| Formula | Space group | Case | Theory | Remark | Result |
|---|---|---|---|---|---|
| Ru(C2H5)Cp adsorbed on Ru(10-11) | - | - | r2SCAN+rVV10//rev-vdW-DF2 | the same calculation in rev-vdW-DF2 missed its lab check | ΔE_f (vs. Ru(s), CH₄(g), H₂(g)) 5.73 eV |
| α-cristobalite SiO₂(101) with a single-silanol density of 4.9 nm⁻² | - | band of the rock of CH3 bonded to C (the 2nd highest in wavenumber of 3 such; 2 modes per cell) at the reacting site after the step O-H* + Hf(NEtMe)4 → O-Hf(NEtMe)3* + HNEtMe, 1.6 nm² cell | rev-vdW-DF2 | not checked against measurements; the product may have lower forms | I_IR per cell (E ⊥ surface) 6.3 km/mol |
| subsurface nitrogen occupying an interstitial position in Si-terminated TaSi₂(10-12) | - | 1.0 N atoms/nm², most stable site up to 2.15 Å deep | r2SCAN+rVV10 on rescaled rev-vdW-DF2 geometries | the same calculation in rev-vdW-DF2 missed its lab check on pure metals | solution energy of nitrogen with respect to gaseous NH₃ less 3/2 H₂ (exothermic negative) 1.35 eV; energy relative to adsorbed N 1.79 eV |
| the Al adatom on Li-terminated L12 Al3Li(100) | - | top atoms shifted to the lowest form found in the cut's own cell | r2SCAN | this method missed its lab check on pure metals' adatoms; its lowest form is Al on Li's site plus Li adatom; may not be converged with the cell's size; this form of the face wouldn't be stable in equilibrium | migration energy E_m 0.31 eV; Q (E_f + E_m) for the stoichiometric crystal at 300 °C 0.54 eV; saddle-point energy relative to the unreconstructed defect 0.22 eV |
| free-standing wurtzite (P6_3mc) GaN(0001) slab with 10 cation layers | - | 2×2 cell, with 3 × (OH⁻ added on the positive face and H⁺ added on the negative face) per 35 Å² cell | r2SCAN+rVV10 | not checked against measurements; sensitive to the arrangement of H; the k-mesh can miss a band edge | E_ea relative to the bulk conduction-band edge (positively polarised face) 4.88 eV; χ (bulk CBM, P⁻ surface) 1.81 eV |
| diamond cubic Si | Fd-3m | Au on Si's site next to interstitial F, charge -1, spin 1/2, about Cs symmetry, nucleus: Si with 4 Si at 2.34 to 2.37 Å, 5.93 Å from the atom with the most spin, mean of 2 alike | HSE06 | sensitive to the k-mesh | integrated spin magnetization in the atom's Voronoi volume 0.032 electrons; atomic s spin population ρ_s (PAW sphere) 0.003 electrons; p-projected spin magnetization within the atom's PAW sphere 0.008 electrons; d contribution to the site's PAW-sphere spin magnetisation 0.002 electrons |
| 2H-WS2 | P63/mmc | interstitial K | r2SCAN+rVV10 with HSE06 band edges + a hydrogenic model with r2SCAN's band mass | a lower state may be missing | transition level ε(+1/0) measured from the VBM 1.50 eV; transition level ε(+1/0) measured down from the CBM 0.08 eV |
| bare amorphous InGaZnO4 | - | etch step *Zn + *OH + HF(g) → *Zn-F + H2O(g) (HF turning OH into H2O, with its F going to Zn; once the site has reacted with 1 HF), 1.16 nm² cell | RPBE//r2SCAN+rVV10 | not checked against measurements; one patch of a glass that a learned potential made | E_ads of the reactant prior to reaction (more negative = stronger binding) 0.06 eV; overall reaction energy at the most favorable site found, separated reactants to separated products 0.01 eV |
| Al3Nb | I4/mmm | 0.2 at.% excess Al, D022 structure | r2SCAN + transition-state theory with r2SCAN vibrations | this method missed its lab check on diffusion in compounds; leaves out a mechanism that could be faster; a lower path may exist | in-plane (basal) diffusion activation energy Q of Nb at 300 °C (net atomic transport, not tracer) 4.62 eV; log10[D_Nb (cm² s⁻¹)] for net mass transport, not tracer diffusion, at 100 °C, ⊥ c -64.3; log10[D_Nb (cm² s⁻¹)] for net mass transport, not tracer diffusion, at 300 °C, ⊥ c -42.5; log10[D_Nb (cm² s⁻¹)] for net mass transport, not tracer diffusion, at 400 °C, ⊥ c -36.4; basal-plane Arrhenius prefactor of the net-transport diffusivity of Nb, not tracer 0.01 cm²/s; activation volume for net-transport (non-tracer) diffusion of Nb in the basal plane 0.21 atomic volumes |
| free pair of neutral titanium and chromium atoms | - | lowest electronic state found | scalar-relativistic r2SCAN | - | highest occupied molecular orbital energy at a separation of 0.2 Å -3.52 eV; highest occupied molecular orbital energy at a separation of 0.25 Å -3.16 eV; highest occupied molecular orbital energy at a separation of 0.3 Å -4.34 eV; highest occupied molecular orbital energy at a separation of 0.35 Å -4.15 eV; highest occupied molecular orbital energy at a separation of 0.4 Å -3.89 eV; highest occupied molecular orbital energy at a separation of 0.45 Å -3.66 eV |
| Pd2In | Pnma | r2SCAN structure, axes b < a < c | PBEsol | - | v_F (Fermi-surface average) 6.62 ×10⁵ m/s |
| MoSi₂ | I4/mmm, no. 139 | Si-site Ta | PBEsol + defect scattering theory | not checked against measurements; only the initial slope, as a whole at.% may add far less; may not be converged with the cell's size | isotropic average of the dilute-limit defect resistivity per at.% 27.7 μΩ cm per at.% |
| dissociation of adsorbed H₂ into 2 adsorbed H atoms on Mo(110) at a Br precoverage of 6.2 nm⁻² | - | 1.12 nm² cell | rev-vdW-DF2 | this method missed its lab check on clean surfaces' barriers | barrier height from the adsorbed reactant to the transition state 0.06 eV; reverse activation energy relative to the separately adsorbed products 1.00 eV; E_TS relative to the gas-phase reactant -0.26 eV; transition-state energy relative to that on the clean surface, both referenced to the gas phase 0.08 eV |
| native oxide of molybdenum, modeled as amorphous MoO₃ with 4.1 OH per nm² | - | reaction Hf(NMe2)4 → Hf(NMe2)3* + NMe2* (Hf(NMe2)4 = tetrakis(dimethylamido)hafnium), 1.46 nm² cell, gas at 10 Pa | transition-state theory on HSE06-D3(BJ)//r2SCAN+rVV10 | r2SCAN+rVV10 missed its lab check on sticking probabilities; a structure isn't fully relaxed; an electron probably moves on adsorption; crowded by its periodic images; from a constrained structure, not a true saddle; its electronic state is in doubt; one patch of a glass that a learned potential made; with estimated vibrations | log10(net TOF / s⁻¹) at 150 °C, without competing reactions -3.5; log10(net TOF / s⁻¹) at 250 °C, without competing reactions -0.4; log10(net TOF / s⁻¹) at 350 °C, without competing reactions 1.5; log10(net TOF / s⁻¹) at 450 °C, without competing reactions 1.2 |
| gaseous TiCl3(NEt2) | - | name: trichloro(diethylamido)titanium | ωB97M-V//ωB97X-D3(BJ) | - | Ti 3d contribution to the orbital occupied by the extra electron at the optimized anion geometry 80 %; Cl 3p contribution to the orbital occupied by the extra electron at the optimized anion geometry 12 %; fraction of the relaxed anion's excess-electron orbital outside the occupied free-atom shells 8 %; excess-electron orbital RMS radius (optimised anion) 1.3 Å |
| the gas-phase dissociation GeOF2⁺ → GeF2⁺ + O | - | - | ωB97M-V//ωB97X-D3(BJ) | not checked against measurements; unsure, as CCSD(T) disagrees | dissociation energy at 0 K 2.89 eV |
| Hf₀.₅Zr₀.₅O₂ + 12.5 at.% Sn (cation basis), orthorhombic Pbca, antipolar | - | stress-free, one quasi-random Hf14Zr14Sn4O64 cell | PBEsol | not checked against measurements | total energy relative to the ferroelectric orthorhombic phase (Pca21) -10.6 meV per formula unit |
| GaEt3 adsorbed on TiN(111), with a full layer of O in the places of the next N | - | coverage 1.08 per nm², intact | r2SCAN+rVV10 | an idealized termination | Bader net charge on the adsorbed molecule or its fragments 0.09 e; work function shift upon adsorption -0.14 eV |
| Co(CH₂CHCH₂)(CO)₃ on Co/Si-terminated CoSi(100) | - | - | RPBE//rev-vdW-DF2 | the same calculation in rev-vdW-DF2 missed its lab check; some starts fell apart, so it may be short-lived | E_ads (negative if bound) -0.17 eV; formation energy relative to Co(s), CH₄(g), H₂O(g) and H₂(g) 9.45 eV |
| decomposition of CH₂CH* into CH₂C* and H* over Ni/Si-terminated NiSi(010) (lattice constants ordered b < a < c) | - | - | RPBE//rev-vdW-DF2 | the barrier may be too low, as DFT didn't follow the whole path | barrier height from the adsorbed reactant to the transition state 1.02 eV |
| rock salt GaN with Zn on 18.8% of the cation sites and compensating vacancies on 6.25% of the N sites | - | stress-free, one quasi-random Ga39Zn9N45 cell | HSE06 on r2SCAN+rVV10 geometries | not checked against measurements | VBM relative to wurtzite, aligned at the anions 0.14 eV; LUMO level relative to the wurtzite phase's LUMO, aligned at the anions 0.62 eV |
| free pair of neutral lithium and tellurium atoms | - | lowest electronic state found, head-on collision, by centre-of-mass energy | scalar-relativistic MP2 | not checked against measurements | distance of closest approach at 1 eV 1.716 Å; distance of closest approach at 3 eV 1.580 Å; distance of closest approach at 10 eV 1.332 Å; distance of closest approach at 30 eV 1.045 Å; distance of closest approach at 100 eV 0.765 Å; distance of closest approach at 300 eV 0.542 Å |
| am-HfO₂ with 6.7 F per nm² of surface | - | reaction HfCl2* + 2 F* → Hf vacancy + HfF2Cl2(g) at a top Hf atom (originally bonded to 5 F and 1 O), 1.19 nm² cell | HSE06-D3(BJ)//r2SCAN+rVV10 | not checked against measurements; a state may be metastable; one patch of a glass that a learned potential made; the surface is metastable, as it has a lower form | E_des(etch product) 4.04 eV |
| β-Si₃N₄(0001) slab covered with 6.0 F/nm² and 6.0 NH/nm² | - | etch step (*N)2(*NH)SiF + CHF3(g) → (*N)2SiF2···*NH(CHF2) (CHF3 adding across the Si-N back bond (to *NH)), 1.50 nm² cell | r2SCAN+rVV10 | charges from the smooth valence density | Bader charge on the reacting Si in the TS 3.19 e; Bader charge on the reacting N in the TS -1.71 e; Bader charge on the reacting C in the TS 1.53 e; Bader charge on the reacting F in the TS -0.86 e |